Calculated properties

crystal  space group  method  E$_{form}$ [eV/atom]
Ba$_{3}$Np$_{2}$N$_{6}$  I4/mmm  DFT-r2SCAN  -1.10